Relaxed structures from a DFT study of Mg on Si's site next to interstitial C in SiC (P63mc); 4H polytype

They can include metastable forms, forms that only their symmetry keeps from distorting, and reference structures, such as a clean host or a free molecule. Many lattices were held, and may come from another functional. Learned potentials proposed many of the starting structures, and made any amorphous part.

A supercell with the defect (49 C, 1 Mg and 47 Si atoms, charge -1, net moment 1 μB), relaxed in r2SCAN:
97
Lattice="9.2337 5.3311 0 -9.2337 5.3311 0 0 5.3311 10.0772" pbc="T T T"
Si -1.534 2.665 -0.001
Mg 4.616 2.851 0.047
Si 0.094 5.331 -0.001
Si 9.139 5.331 0
Si -6.444 5.274 0.057
Si -2.79 5.272 0.06
C -1.537 2.662 1.893
C 1.536 2.662 1.889
C -6.186 5.332 1.904
C -3.047 5.331 1.906
C 0.018 5.325 1.895
C 3.084 5.325 1.889
C 6.148 5.326 1.889
C -1.537 7.993 1.889
C 1.537 7.994 1.892
C 4.617 8 1.882
C -0.02 10.656 1.896
C -4.617 7.983 2.083
Si 0.003 1.771 2.52
Si -4.616 4.449 2.492
Si -1.515 4.431 2.541
Si 1.55 4.434 2.52
Si 4.617 4.42 2.546
Si -6.15 7.123 2.543
Si -3.083 7.124 2.543
Si -0.003 7.103 2.519
Si 3.079 7.101 2.513
Si 6.156 7.101 2.513
Si -1.55 9.765 2.521
Si 1.516 9.763 2.54
C -1.533 4.433 4.422
C 1.536 4.435 4.411
C -6.177 7.102 4.438
C -3.056 7.102 4.439
C 0 7.1 4.412
C 3.079 7.111 4.405
C 6.156 7.112 4.406
C -4.616 9.793 4.439
C -1.535 9.766 4.412
C 1.535 9.764 4.422
C 4.617 9.792 4.385
C 0.001 12.431 4.412
Si -3.074 5.336 5.038
Si -0.001 5.326 5.042
Si 3.069 5.33 5.024
Si -7.7 7.993 5.048
Si -4.617 7.999 5.029
Si -1.534 7.993 5.048
Si 1.535 7.987 5.038
Si 4.617 8.022 5.016
Si 7.699 7.987 5.039
Si -3.07 10.662 5.025
Si 0.001 10.658 5.042
Si 3.075 10.668 5.038
C -0.016 5.329 6.924
C -4.618 8.002 6.932
C -1.534 8.004 6.931
C 1.529 7.984 6.914
C 4.615 8.046 6.889
C -6.179 10.654 6.897
C -3.059 10.656 6.9
C 0.014 10.66 6.925
C 3.081 10.67 6.91
C 6.151 10.67 6.91
C -1.531 13.316 6.915
C 1.532 13.335 6.931
Si -4.621 11.605 7.417
Si -6.162 8.893 7.549
Si -1.555 6.226 7.558
Si 1.514 6.22 7.564
Si -3.075 8.893 7.55
Si 0.003 8.887 7.565
Si 3.048 8.9 7.563
Si 6.182 8.9 7.563
Si -1.518 11.551 7.564
Si 1.552 11.557 7.558
Si 4.616 11.55 7.552
Si -0.007 14.219 7.566
C -5.258 11.599 9.251
C -3.98 11.592 9.26
C 2.886 8.987 9.377
C 6.344 8.987 9.375
C 4.616 11.564 9.448
C 1.369 6.227 9.46
C -1.578 6.255 9.451
C -6.174 8.888 9.452
C -3.061 8.888 9.453
C -0.028 8.896 9.458
C -1.371 11.558 9.459
C 1.578 11.588 9.451
C 0.025 14.229 9.459
Si -4.617 8.015 10.072
Si 1.509 8.014 10.063
Si 3.073 10.667 10.058
Si 6.16 10.667 10.058
Si -1.511 13.346 10.061
Si 1.535 13.33 10.076

A supercell with the defect (49 C, 1 Mg and 47 Si atoms, charge -1, net moment 1 μB), relaxed in HSE06:
97
Lattice="9.2337 5.3311 0 -9.2337 5.3311 0 0 5.3311 10.0772" pbc="T T T"
Si -1.534 2.666 -0.001
Mg 4.616 2.855 0.049
Si 0.095 5.331 -0.001
Si 9.139 5.331 0
Si -6.445 5.272 0.058
Si -2.787 5.27 0.062
C -1.537 2.663 1.893
C 1.535 2.661 1.889
C -6.186 5.332 1.905
C -3.047 5.331 1.908
C 0.018 5.325 1.895
C 3.084 5.326 1.888
C 6.148 5.326 1.889
C -1.536 7.993 1.889
C 1.537 7.995 1.892
C 4.617 8 1.882
C -0.019 10.656 1.896
C -4.617 7.983 2.088
Si 0.003 1.771 2.52
Si -4.616 4.449 2.493
Si -1.514 4.431 2.542
Si 1.55 4.433 2.519
Si 4.617 4.421 2.548
Si -6.151 7.123 2.545
Si -3.081 7.123 2.546
Si -0.002 7.103 2.519
Si 3.079 7.101 2.512
Si 6.156 7.101 2.513
Si -1.55 9.765 2.52
Si 1.516 9.763 2.541
C -1.533 4.433 4.423
C 1.535 4.435 4.41
C -6.178 7.102 4.44
C -3.055 7.101 4.44
C 0 7.1 4.412
C 3.079 7.111 4.405
C 6.156 7.112 4.405
C -4.616 9.794 4.439
C -1.535 9.766 4.412
C 1.534 9.764 4.422
C 4.617 9.792 4.385
C 0 12.431 4.412
Si -3.074 5.336 5.039
Si -0.001 5.326 5.042
Si 3.068 5.329 5.022
Si -7.701 7.993 5.048
Si -4.617 7.998 5.028
Si -1.533 7.993 5.049
Si 1.535 7.986 5.038
Si 4.617 8.022 5.014
Si 7.699 7.987 5.039
Si -3.069 10.662 5.024
Si 0.001 10.658 5.042
Si 3.074 10.667 5.039
C -0.015 5.329 6.925
C -4.618 8.002 6.932
C -1.534 8.004 6.932
C 1.529 7.984 6.914
C 4.615 8.046 6.888
C -6.18 10.654 6.895
C -3.06 10.656 6.898
C 0.012 10.66 6.925
C 3.08 10.67 6.91
C 6.151 10.67 6.91
C -1.531 13.316 6.915
C 1.531 13.335 6.931
Si -4.622 11.604 7.407
Si -6.163 8.892 7.549
Si -1.554 6.225 7.558
Si 1.516 6.22 7.564
Si -3.075 8.893 7.55
Si 0.003 8.888 7.566
Si 3.048 8.9 7.562
Si 6.182 8.9 7.563
Si -1.52 11.552 7.565
Si 1.551 11.557 7.558
Si 4.615 11.55 7.552
Si -0.008 14.219 7.566
C -5.255 11.593 9.245
C -3.982 11.588 9.255
C 2.884 8.988 9.376
C 6.346 8.988 9.375
C 4.617 11.564 9.448
C 1.37 6.228 9.46
C -1.577 6.257 9.451
C -6.174 8.887 9.452
C -3.061 8.888 9.454
C -0.029 8.897 9.459
C -1.372 11.558 9.459
C 1.577 11.59 9.451
C 0.026 14.229 9.46
Si -4.617 8.014 10.072
Si 1.509 8.015 10.063
Si 3.072 10.669 10.057
Si 6.162 10.668 10.057
Si -1.51 13.347 10.061
Si 1.534 13.33 10.076

A supercell with the defect (49 C, 1 Mg and 47 Si atoms, charge -1, net moment 1 μB), relaxed in PBEsol:
97
Lattice="9.2337 5.3311 0 -9.2337 5.3311 0 0 5.3311 10.0772" pbc="T T T"
Si -1.535 2.668 0
Si 0.1 5.328 0
Si 9.133 5.328 0.002
Mg 4.616 2.859 0.058
Si -6.444 5.276 0.056
Si -2.79 5.274 0.06
C -1.538 2.662 1.892
C 1.535 2.66 1.889
C -6.185 5.333 1.905
C -3.048 5.332 1.908
C 0.018 5.324 1.895
C 3.085 5.325 1.889
C 6.147 5.325 1.889
C -1.536 7.991 1.889
C 1.538 7.995 1.892
C 4.617 8.001 1.882
C -0.02 10.655 1.896
C -4.617 7.983 2.093
Si 0.002 1.77 2.52
Si -1.514 4.431 2.54
Si 1.551 4.432 2.52
Si -4.616 4.45 2.492
Si -6.153 7.121 2.546
Si -3.079 7.121 2.547
Si -0.002 7.102 2.519
Si 3.079 7.102 2.512
Si 6.155 7.101 2.513
Si -1.551 9.763 2.521
Si 1.516 9.762 2.539
Si 4.617 4.424 2.55
C -1.532 4.432 4.423
C 1.535 4.434 4.411
C -6.178 7.101 4.44
C -3.054 7.101 4.441
C 0.001 7.099 4.411
C 3.079 7.111 4.404
C 6.156 7.111 4.404
C -4.616 9.794 4.441
C -1.534 9.765 4.412
C 1.535 9.763 4.422
C 4.618 9.793 4.382
C 0.001 12.43 4.412
Si -3.074 5.334 5.039
Si -0.001 5.325 5.043
Si 3.068 5.33 5.023
Si -4.617 7.997 5.027
Si 1.535 7.985 5.037
Si 4.617 8.023 5.01
Si 7.699 7.986 5.039
Si -3.069 10.663 5.025
Si 0.001 10.657 5.043
Si 3.075 10.666 5.039
Si -7.702 7.992 5.05
Si -1.532 7.992 5.05
C -0.015 5.328 6.925
C -4.618 7.999 6.931
C -1.534 8.003 6.934
C 1.529 7.982 6.914
C 4.615 8.049 6.882
C -6.18 10.652 6.898
C -3.059 10.654 6.901
C 0.013 10.659 6.926
C 3.081 10.668 6.911
C 6.151 10.668 6.911
C -1.532 13.314 6.914
C 1.53 13.334 6.933
Si -4.621 11.606 7.404
Si -6.162 8.89 7.548
Si -3.077 8.891 7.55
Si -1.555 6.224 7.558
Si 1.517 6.219 7.567
Si 0.004 8.887 7.567
Si 3.05 8.896 7.558
Si 6.18 8.896 7.559
Si 4.615 11.549 7.552
Si -1.521 11.551 7.567
Si 1.551 11.556 7.558
Si -0.009 14.218 7.567
C -5.265 11.621 9.241
C -3.975 11.613 9.251
C 2.883 8.987 9.376
C 6.347 8.986 9.374
C 4.617 11.566 9.448
C 1.364 6.228 9.46
C -1.582 6.257 9.451
C -6.169 8.89 9.45
C -3.065 8.89 9.452
C -0.028 8.896 9.459
C -1.367 11.558 9.458
C 1.582 11.59 9.45
C 0.025 14.228 9.46
Si -4.616 8.016 10.071
Si 1.508 8.01 10.065
Si 3.076 10.67 10.06
Si 6.157 10.669 10.06
Si -1.51 13.341 10.063
Si 1.537 13.333 10.076

A supercell with the defect (49 C, 1 Mg and 47 Si atoms, charge -1, net moment 1 μB), relaxed in RPBE:
97
Lattice="9.2337 5.3311 0 -9.2337 5.3311 0 0 5.3311 10.0772" pbc="T T T"
Si -1.535 2.668 0
Si 0.1 5.329 0
Si 9.133 5.328 0.002
Mg 4.616 2.861 0.057
Si -6.446 5.275 0.057
Si -2.787 5.273 0.061
C -1.538 2.662 1.893
C 1.536 2.66 1.889
C -6.184 5.332 1.905
C -3.049 5.332 1.908
C 0.019 5.324 1.895
C 3.085 5.325 1.889
C 6.147 5.325 1.889
C -1.537 7.991 1.889
C 1.538 7.994 1.892
C 4.617 8 1.881
C -0.02 10.655 1.896
C -4.617 7.983 2.091
Si 0.002 1.77 2.52
Si -4.616 4.449 2.492
Si -1.514 4.431 2.541
Si 1.551 4.432 2.52
Si 4.617 4.423 2.55
Si -6.153 7.121 2.546
Si -3.08 7.122 2.546
Si -0.002 7.103 2.519
Si 3.079 7.101 2.512
Si 6.155 7.101 2.513
Si -1.551 9.763 2.521
Si 1.516 9.762 2.54
C -1.533 4.432 4.422
C 1.535 4.434 4.41
C -6.178 7.101 4.44
C -3.054 7.101 4.44
C 0.001 7.099 4.411
C 3.079 7.111 4.404
C 6.156 7.111 4.404
C -4.616 9.794 4.441
C -1.534 9.765 4.412
C 1.535 9.763 4.422
C 4.617 9.793 4.382
C 0.001 12.43 4.411
Si -3.074 5.334 5.038
Si -0.001 5.326 5.042
Si 3.068 5.33 5.023
Si -7.702 7.992 5.049
Si -4.617 7.998 5.026
Si -1.532 7.992 5.05
Si 1.535 7.986 5.037
Si 4.617 8.023 5.011
Si 7.699 7.986 5.038
Si -3.07 10.663 5.024
Si 0.001 10.657 5.043
Si 3.075 10.666 5.038
C -0.015 5.328 6.925
C -4.618 8 6.931
C -1.534 8.003 6.933
C 1.529 7.982 6.914
C 4.615 8.049 6.884
C -6.18 10.652 6.897
C -3.059 10.655 6.9
C 0.013 10.659 6.926
C 3.081 10.669 6.91
C 6.151 10.668 6.91
C -1.532 13.314 6.914
C 1.53 13.334 6.932
Si -4.621 11.606 7.407
Si -6.162 8.891 7.548
Si -3.076 8.891 7.55
Si -1.555 6.224 7.558
Si 1.517 6.219 7.566
Si 0.004 8.887 7.566
Si 3.049 8.897 7.559
Si 6.18 8.896 7.56
Si 4.616 11.549 7.552
Si -1.521 11.551 7.567
Si 1.551 11.556 7.558
Si -0.009 14.218 7.566
C -5.265 11.617 9.245
C -3.974 11.609 9.254
C 2.883 8.987 9.376
C 6.346 8.987 9.374
C 4.617 11.565 9.448
C 1.363 6.228 9.46
C -1.582 6.257 9.451
C -6.169 8.89 9.45
C -3.065 8.89 9.452
C -0.028 8.896 9.459
C -1.366 11.559 9.458
C 1.581 11.59 9.45
C 0.026 14.228 9.46
Si -4.616 8.015 10.071
Si 1.508 8.011 10.064
Si 3.075 10.67 10.06
Si 6.158 10.669 10.059
Si -1.51 13.342 10.063
Si 1.537 13.333 10.076
